DFT results

- Al3As3N8 (Pm): PET-OMat-S (machine-learned potential) volume 12.1 Å³/atom
- LiCuS (F-43m): DFT-r2SCAN volume 14.1 Å³/atom